First-principles data

Q: What does r2SCAN give for HfTaMoC$_{3}$ (hafnium tantalum molybdenum carbide) (P$\bar{3}$m1, no. 164) (at 20 GPa)?
A: The density of states within about 0.4 eV of the Fermi level is 0.312 states/eV per atom.